Computed values

crystal, symmetry, case, functional, density of states within about 0.2 eV of the Fermi energy [states/eV per atom]
(110)-oriented NbMoPd4 surface, "Pmmm, No. 47", 9.0 Å slab, MS0, 0.832